DFT results

## AgCuAl6 (P4/mmm), Pt replacing Cu, 1 in 4
DFT (LDA) results
substitution energy: -1.76 eV

## CuZnS2 (P3m1), Sb replacing Cu, under +2% of biaxial strain in the (0001) plane, 1 in 9
PET-OMat-S (machine-learned potential) results
substitution energy: -0.28 eV

## KAlTe2 (I4/mcm), Ge replacing Al, under -2% of biaxial strain in the (001) plane, 1 in 8
DFT (r2SCAN) results
remark: doubtful: it includes the strain energy of another functional's geometry
substitution energy: 1.91 eV

## ScGe2SbTe5 (P3m1), Mg replacing Sc, 1 in 4
DFT-PBE results
remark: doubtful: it includes the strain energy of another functional's geometry
substitution energy: 1.83 eV

## In4TeSe2S (P3m1), Al replacing In (site 1 of 4), 1 in 16
SevenNet-0+D3(BJ) (machine-learned potential) results
substitution energy: -0.31 eV

## rhombohedral alite (Ca3SiO5), N replacing O (site 6 of 9), 1 in 15
MACE-MPA-0 (machine-learned potential) results
substitution energy: 4.69 eV

## SnPtS2Se2 (P3m1), vanadium replacing Sn, 1 in 4
MACE-MPA-0+D3(BJ) (machine-learned potential) results
substitution energy: -0.57 eV

## La2O2Se (P-3m1), Sb replacing Se, 1 in 6
PET-OMat-S+D3(BJ) (machine-learned potential) results
substitution energy: 3.46 eV

## La2Mg17 (R-3m), Ba replacing La, 1 in 4
DFT (r2SCAN) results
substitution energy: 0.27 eV

## Ga2AlAsSb2 (P3m1), Si replacing Sb (next to 3 Al and 1 Ga), 1 in 8
DFT-PBEsol results
remark: doubtful
substitution energy: 0.83 eV

## AlB2-type MnB2, Fe replacing Mn, 1 in 8
DFT-PBE results
substitution energy: 0.74 eV

## AuAg3 (P63/mmc), Pd replacing Au, 1 in 6
revTPSS results
remark: doubtful: it includes the strain energy of another functional's geometry
substitution energy: 0.04 eV

## LaAl6 (P4/nbm), Ba replacing La, 1 in 4
DFT-PBE results
remark: doubtful: it includes the strain energy of another functional's geometry
substitution energy: 1.10 eV

## Si6C5Ge (Pmm2), In replacing Si (site 1 of 4), 1 in 24
PET-OMAD-S (machine-learned potential) results
substitution energy: 2.12 eV

## W4SSe7 (P3m1), vanadium replacing W (site 1 of 4), 1 in 12
PBE+D3(BJ) results
substitution energy: -0.29 eV

## Nb2W2S5Se3 (P3m1), I replacing Se (site 2 of 3), 1 in 9
PBE+D3(BJ) results
substitution energy: 0.07 eV